First-principles data

We ran LDA on PBEsol geometries on random substitution of rhodium by fluorine in rhodium aluminide in #221 (defect-to-lattice-site ratio 6.1:100, corresponding to 12% of the rhodium positions) (remark: many defects may have changed form on relaxing) and found that its N(E_F) is 0.22 states/(eV atom).

When Ca on Y's site next to Ge on Y's site in cubic Y2O3 in Ia-3 (charge +2, spin 1, on the Y site with 6 O at a mean 2.28 Å and the Y site with 6 O at a mean 2.28 Å, about C1 symmetry) is calculated with r²SCAN on HSE06 geometries, the total net spin on calcium atoms is 0.00 electrons, the total net spin on germanium atoms is -0.01 electrons, the total net spin on oxygen atoms is 2.06 electrons and the total net spin on yttrium atoms is -0.05 electrons.

We ran HISS on the oxygen vacancy with 2 adjacent Hf replaced by 2 Al near the interface between amorphous HfO2 and amorphous In2O3 (2.0 Å from interface 1 on the amorphous HfO2 side) (remark: one site in one model; a lower state of another sort isn't counted; a lower structure may be missing; the defect moves or rebonds away from this site; a hybrid's energy for a metal is a doubtful reference; not checked against measurements) and found that its passivation reaction energy (negative if exothermic) exchanging atoms with fcc Al and hcp Hf (Fermi level at mid-gap of amorphous In2O3) is 6.67 eV.

When an O atom (in HO2; bonded to H and O, and to Ga of the surface; donating an H bond to N) of reacted H2O2 (split into HO2 (on Ga) and H (on N)) on pristine GaN (10-10) facet (adsorption density 1.01 nm⁻²) is calculated with r²SCAN on r²SCAN+rVV10 geometries (remark: other products may be lower; less sure, as electrons probably drifted into a level that the hole pulls down), the q_Bader(O) with the core hole (hole charge included) is -0.53 e and the increase in the adsorbate's Bader electron population with the core hole (an overestimate of the charge transfer) is 0.44.